Calculated properties

DFT-r2SCAN predicts that Mg incorporated on the Hf sublattice adjacent to H at an interstitial site (Mg_Hf–H_i) in hafnia (Pca2_1) (charge -1, C1 symmetry, local vibrational mode: the highest of 2, mainly a stretch of O-H) has a v = 0 → 1 transition wavenumber in this mode's one-dimensional anharmonic potential of 3478 1/cm, a ν_anh(0→2) of 6782 1/cm, an anharmonic fundamental wavenumber with deuterium substituted for hydrogen of 2562 1/cm, an anharmonic isotopic frequency ratio ν_H/ν_D of 1.357 and a relative anharmonic correction to the harmonic frequency of -4.6 %. DFT-PBEsol gives the band of the C-C stretch of CH bonded to two C and Pt (mixed with the bend of CH bonded to two C and Pt; the 2nd highest in wavenumber of 4 such; one mode per cell) at the reacting site after the step Pt(MeCp)Me3 → C9H15Pt* + H* (Pt(MeCp)Me3 dissociates at a C-H bond of the ring's methyl) on Ru(0001) with a (2×2) O adlayer at quarter-monolayer coverage in hcp hollows (simulation cell of 1.0 nm²) (remark: such values missed their lab check in r2SCAN+rVV10; the product may have lower forms) a harmonic wavenumber of 1356 1/cm. PBEsol on r²SCAN geometries gives Rh on Si's site in MoSi2 (I4/mmm) (rich limits set by the pure elements or spontaneous vacancies, ignoring other compounds) (remark: not checked against measurements; may not be converged with the cell's size) a dissolution energy of Rh from bulk Rh (Mo-rich) of 1.79 eV and a dissolution energy of Rh from bulk Rh (Si-rich) of 2.69 eV. DFT-HSE06 gives F at an interstitial site (F_i) in orthorhombic antimony triselenide (Pnma) a d_min(F–Sb), q = +1 of 2.00 Å and a d_min(F–Sb), q = -1 of 2.12 Å. DFT-HSE06 predicts that N incorporated on the O sublattice adjacent to N incorporated on the O sublattice (N_O–N_O) in quartz-type germania (charge -1, spin 1/2, about C1 symmetry, nucleus: O with 2 Ge at 1.72 to 1.79 Å, 5.78 Å from the atom with the most spin) (remark: this charge is never the stable one) has a ¹⁷O hyperfine coupling (A_xx + A_yy + A_zz)/3 of -6.65 MHz, an A_dip(¹⁷O) (A∥ = A_iso + 2A_dip) of -0.87 MHz, a ¹⁷O quadrupole coupling constant of -8.02 MHz, a η of 0.46, a spin-up minus spin-down electron count in the atom's Voronoi cell of 0.005 electrons and an atomic s spin population ρ_s (PAW sphere) of 0.001 electrons. r²SCAN+rVV10 predicts that Pt incorporated on the Zn sublattice (Pt_Zn) in zinc telluride (remark: this charge state isn't settled) has a d_min(Pt–Te), q = 0 of 2.61 Å and a platinum displacement from the lattice site in the 0 charge state of 0.20 Å. r²SCAN ΔSCF on r²SCAN+rVV10 geometries gives a Si atom (in SiH3; bonded to 3 H, and to O of the surface) of reacted Si2H6 (split into SiH3 (on O) and SiH3 (on La)) on bare (0001)-oriented slab of hexagonal La2O3 (adsorbed at a surface density of 0.83 × 10¹⁴ per cm²) (remark: its lab check passed, but had no case like this; other products may be lower; a little less sure, as it converged slowly) a Si 2p3/2 binding energy (referenced to the vacuum level of the adsorbate-free surface, calibrated to one measured line) of 105.83 eV. r²SCAN-D4//ωB97X-D3(BJ) predicts that the ligand redistribution SnCl2(g) + GeH4(g) → SnHCl(g) + GeH3Cl(g) (remark: not checked against measurements) has a ΔH of reaction at 298 K of 89.2 kJ/mol. PW6B95-D3(BJ)//ωB97X-D3(BJ) gives an intermediate of the gas-phase ligand exchange Rh(acac)(cod) + AlH(CH3)2 → RhH(cod) + Al(acac)(CH3)2 (singlet, with both the old and the new bonds; acac: acetylacetonate, cod: 1,5-cyclooctadiene) (remark: not checked against measurements) a H_rel (298 K, separated reactants as zero) of -146.7 kJ/mol. TASK predicts that interstitial Si near the interface of SiO2 on Si(001) (model 3) (2.3 Å into amorphous SiO2 from interface 1, bonded to 2 O + 2 Si at charge +2 and to 3 Si at charge -2) (remark: one site in one model; one charge is only metastable; its depth differs with its charge; the same calculation in HSE06 missed its lab check) has a thermodynamic charge-state transition energy (-1/-2) from the top of the silicon valence band of 2.08 eV. ωB97M-V//r²SCAN+rVV10 predicts that a neutral P atom on As's site in clean GaAs(001)-c(4×4)β, strained by +3.0% in its plane (surface supercell of 1.35 nm²) (remark: r2SCAN+rVV10 missed its lab check) has a segregation energy from the eighth atomic layer to the top atomic layer (negative if favourable) of 0.33 eV, a segregation energy from the eighth atomic layer to the second atomic layer (a fourfold site next to two anions) (negative if favourable) of 0.08 eV, a segregation energy from the eighth atomic layer to the second atomic layer (a threefold site next to one anion) (negative if favourable) of 0.22 eV, an E_seg, L8 → L4 (negative if favorable) of -0.11 eV and an energy of the substituent in layer 6 relative to layer 8 (negative if favourable) of 0.01 eV. r²SCAN+rVV10 predicts that the etch step (*Si)(*SiH)2SiBr + HBr(g) → (*SiH)2SiBr2 + *SiH (HBr breaking the Si-Si back bond) on Si(110), with one H on each top Si atom (1.25 nm² cell) has a Si-Br distance at the transition state (a bond that the reaction forms) of 2.48 Å, a Si-H distance at the transition state (a bond that the reaction forms) of 2.20 Å, a bromine–hydrogen separation in the transition state for the bond that breaks of 1.50 Å, a scissile Si–Si bond length in the transition-state geometry of 2.93 Å and a TS imaginary frequency (lower bound) of 535 1/cm. DFT-HSE06 gives Cd incorporated on the Ga sublattice adjacent to F at an interstitial site (Cd_Ga–F_i) in gallium(III) nitride (lowest-energy configuration for each charge state) (remark: the pair may not be bound; not checked against measurements) a minimum principal component of the elastic dipole tensor, charge state -2, Fermi level at the valence band maximum (positive for expansion) of 19.6 eV, a median eigenvalue of P_ij for q = -2 and E_F = E_v (positive = lattice expansion) of 20.8 eV and a highest principal component of the elastic dipole tensor, P_max (charge state -2, Fermi level at the valence band maximum, positive for expansion of the host) of 23.2 eV. r²SCAN+rVV10 gives a shorted metal-ferroelectric-metal structure of Pca2_1 Hf0.5Zr0.5O2(001) with Mo(110) as top and bottom electrodes (8 cation planes thick, ordered alloy, bcc Mo strained to fit the film, abrupt single-domain model, polarization counted from cubic fluorite, polarized from bottom to top, with one added O atom in the bottom electrode, one per 79 Å², neutral cell, planes counted from the interface that the polarization points away from) (remark: not checked against measurements) a DOS at the Fermi level in cation layer 7 of 0.0080 per eV per cation and a DOS at the Fermi level in cation layer 8 of 0.15 per eV per cation. r²SCAN+rVV10 on rev-vdW-DF2 geometries gives an ordered monolayer of the thiol C8H18S (R-SH → RS* + ½ H2, R = octyl) on pristine (110) facet of Cu (coverage 3.72 molecules nm⁻², 1 per surface cell) (remark: not checked against measurements) a φ (uncoated substrate) of 4.55 eV. RPBE on r²SCAN geometries predicts that one impact of a neutral 25 eV Ar atom on rearranged form of amorphous Al2O3 with F (incident along the normal, aimed at a point 0.1 Å from the highest atom, which is F, on a line that passes 0.07 Å from F 1.3 Å above the top and 0.98 Å from Al at the top, slab at 0 K) (remark: not checked against measurements; one trajectory, not a mean; a learned potential made the glass) has an E(relaxed slab) + E(departed species at rest) − E(initial slab) − E(free projectile) of 1.48 eV. PBEsol on r²SCAN+rVV10 geometries gives a slab of Pca2_1 Hf0.5Zr0.5O2(111) in contact on both sides with the (111) surface of short-circuited platinum electrodes (6 cation planes thick, ordered alloy, fcc Pt strained to fit the film, abrupt single-domain model, polarization counted from cubic fluorite, with 1/2 O added and 1/2 H added for each outermost cation at its top interface, polarized toward the top interface) (remark: the same calculation in HSE06 missed its lab check; an electrode reconstructed) an n-type Schottky barrier with polarisation pointing away from the interface of 2.20 eV, an n-type Schottky barrier with polarisation pointing towards the interface of 2.45 eV, a p-type Schottky barrier with polarisation pointing away from the interface of 1.81 eV and an E_F − E_V at the interface that the polarisation points towards of 1.57 eV. r²SCAN+rVV10//rev-vdW-DF2 predicts that the reaction SiH2I2* → SiH2I* + I* on Ni/Si-terminated NiSi(111) precovered with 8.6 CO per nm² (1.16 nm² cell) (remark: the same calculation in rev-vdW-DF2 missed its lab check on clean surfaces' barriers; the layer rearranges into a higher form than its reference, and a lower one may exist) has an apparent activation barrier, referenced to the gas-phase reactant of 2.00 eV. DFT-r2SCAN predicts that Se incorporated on the O sublattice (Se_O) in monoclinic zirconium dioxide (charge +2, on the O site with 3 Zr at 2.05 to 2.16 Å, atom: Se with 2 O at 1.92 to 2.28 Å and 6 Zr at 2.52 to 3.52 Å, part of the defect) has a net Bader charge on Se in the ground state of -0.07 e. PBEsol in Quantum ESPRESSO on r²SCAN+rVV10 geometries predicts that a shorted capacitor of polar (Pca21) Hf0.5Zr0.5O2 (001) between NiO2-ended LaNiO3(001) electrodes (8 cation planes thick, ordered alloy, cubic perovskite LaNiO3 strained to fit the film, abrupt single-domain model, polarization counted from cubic fluorite) (remark: not checked against measurements; the electrode is strained by up to 6.2%; an electrode reconstructed; a band edge is near the Fermi level in r2SCAN+rVV10, so carriers may spill into the film) has an out-of-plane internal field E_int in the film (positive if parallel to the polarization) of -0.1 MV/cm. HSE06 on r²SCAN geometries gives a Ga atom (with a share of the trapped electrons; neighbours O at 1.89, 1.92 and 1.96 Å; nearest metal Zn at 2.56 Å; 1.62 Å from the defect) at an O vacancy (charge 0; the missing O was bonded to 1 Ga and 2 Zn; nearest metals Zn at 1.3 Å, Ga at 1.6 Å, Ga at 2.8 Å, Zn at 2.9 Å and Zn at 3.4 Å) in a-InGaZnO (In:Ga:Zn = 1:3:6) (remark: such values missed their lab check; a learned potential made the glass) a ⁷¹Ga NMR quadrupolar coupling parameter C_Q of -26.0 MHz and a quadrupole asymmetry parameter η of 0.28. LAK on r²SCAN geometries gives an In atom (bonded to 5 O; to 6 O without the defect; 2.42 Å from the defect) at an O vacancy (charge +2; the missing O was bonded to 2 In and 2 Zn; nearest metals In at 2.2 Å, Zn at 2.2 Å, In at 2.4 Å, Zn at 2.5 Å and Zn at 3.2 Å) in amorphous In-Zn oxide (In:Zn = 1:5) (remark: such values missed their lab check, which had only other elements; a learned potential made the glass; the structure isn't a minimum in HSE06) a ¹¹⁵In quadrupolar coupling constant C_Q of 160 MHz. ωB97M-V/SMD//B3LYP-D4 gives wet-chemical oxidation of the Si-Si bond in the silicon model cluster Si(OH)3-Si(OH)3 by aqueous H2O2 (stepwise oxidation mechanism, 3 additional explicit waters, etchant concentration 1 mol/L) (remark: this method missed its lab check) a Gibbs energy change ΔG for forming the prereaction complex from the separated reactants at 25 °C of 14.1 kJ/mol, a free energy ΔG of the reaction intermediate referenced to infinitely separated reactants (adduct, 25 °C) of 76.0 kJ/mol, a G(TS2) − G(separated reactants) at 25 °C (TS2: Si–O formation, Si–Si and O–O cleavage, 2 H transfers) of 88.0 kJ/mol and a relative Gibbs energy of the post-reaction complex (25 °C, separated reactants as zero) of -586.7 kJ/mol. LDA on r²SCAN+rVV10 geometries predicts that Zr_Hf at the 180° domain wall on (010) in polar orthorhombic HfO2 (space group Pca2_1) (tetragonal pattern preserved, polar layers aligned, ε = -2% biaxial ⊥ polar axis, q = 0, site (0, 0, 0) in the non-polar parent cell, 52 Å² of wall per defect, O kept within its cation tetrahedron during wall motion) (remark: not checked against measurements; may be far too low, as this method favours a form midway through the step) has an E_b (wall step through the defect, easier direction) of 0.033 eV, an energy barrier for the DW to step through the point defect, hard direction of motion of 0.081 eV and a DW migration barrier, defect-free, same wall area of 0.064 eV. DFT (LDA) gives a bilayer of HfSSe (Se-Hf-S from the bottom) on HfSSe (S-Hf-Se from the bottom) sliding from AbC AbC to AbC BcA stacking (sites lettered from the bottom, anions in capitals) (remark: not checked against measurements) an in-plane lattice constant held at the single-layer value of 3.618 Å, a barrier for layer sliding away from the AbC AbC registry of 44.29 meV per unit cell, a sliding barrier per area out of AbC AbC stacking of 3.906 meV Å⁻², a barrier for layer sliding away from the AbC BcA registry of 1.73 meV per unit cell and a maximum restoring shear stress for interlayer sliding away from AbC AbC stacking of 711 MPa. r²SCAN+rVV10 predicts that the band of the antisymmetric deformation of CH3 bonded to O (2 modes per cell) at the reacting site after the step O-HfCl3* + MeOH → O-HfCl2(OMe)* + HCl (earlier: HfCl4 binds at O-H and loses Cl as HCl) on α-cristobalite SiO2(101) with 4.9 single silanols per nm² (1.6 nm² cell) (remark: such values missed their lab check in r2SCAN+rVV10; the product may have lower forms) has a harmonic vibrational frequency (intensity-weighted average) of 1485 1/cm and a harmonic vibrational frequency upon H-to-D isotopic substitution of 1070 1/cm. ωB97M-V/C-PCM//B3LYP-D4 predicts that the aqueous cleavage of the Si-Si bond of SiF3-SiH2CH3 (a cluster model of carbon-doped silicon) by water (3 further explicit waters, in pure water, a second alternative to the lowest path found, associative path) (remark: this method missed its lab check; a structure keeps a stray imaginary mode) has an activation free energy at 25 °C (largest rise from the reactants or any earlier minimum) of 149.8 kJ/mol. r²SCAN on r²SCAN+rVV10 geometries gives a freestanding (110)-oriented rutile TiO2 (P42/mnm) film 6 cation layers thick (2×1 surface cell, unpassivated surfaces, 1 Zn_Ti and 1 V_O per 38 Å² supercell, dopants in the central layers of the slab) (remark: not checked against measurements) a solution energy (taking up wurtzite ZnO and giving off rutile TiO2) of 1.603 eV per Zn and a magnitude of the doping-induced change in the vacuum-level step of 0.31 eV. r²SCAN-D4//ωB97X-D3(BJ) gives the Pt(CH3O)(CH3)(CO)2···CH3OH precursor complex on the gas-phase protolysis pathway to Pt(CH3O)2(CO)2 + CH4 (singlet spin state) (remark: not checked against measurements) a H_rel (298 K, separated reactants as zero) of -34.4 kJ/mol. HSE06 on r²SCAN geometries predicts that an O atom (bonded to 1 In and 2 Ga; to 3 In and 1 Ga without the defect; 3.45 Å from the defect) at an O vacancy holding two H (charge 0; as two H on metals; the missing O was bonded to 2 In and 2 Ga; nearest metals Ga at 1.6 Å, Ga at 1.9 Å, In at 2.9 Å, In at 3.4 Å and In at 3.5 Å) in a-InGaZnO (In:Ga:Zn = 3:2:1) (remark: such values missed their lab check; a learned potential made the glass; includes a lasting rearrangement of the glass) has a C_Q (e²qQ/h) of ¹⁷O of 4.42 MHz. HSE06 ΔSCF predicts that a Si atom (bonded to 1 H at 1.46 Å, 2 O at 1.63 to 1.64 Å and 1 C at 1.88 Å; 1.7 Å from the defect's centre; 0.7 Å into the amorphous SiO2 from the interface) at an O vacancy (charge +2; 1.7 Å into the amorphous SiO2 from the interface) in a stack of SiO2 on 4H-SiC(11-20) (remark: atoms' shifts narrowly missed their lab check; one small model of the interface; a bond of the stack has broken; the frozen core made Si's shifts 12% too large in test molecules; includes this model's interface dipole) has a Si 2p CLS vs. the mean BE inside defect-free 4H-SiC of 2.21 eV. ωB97M-V//ωB97X-D3(BJ) predicts that the gas-phase dissociative electron attachment e⁻ + CoH(iPr-amd) → CoH⁻ + iPr-amd (iPr-amd: N,N'-diisopropylacetamidinato) (remark: not checked against measurements; a ground state's spin is unsure) has a minimum energy thermochemically required for the reaction at 0 K of 3.03 eV.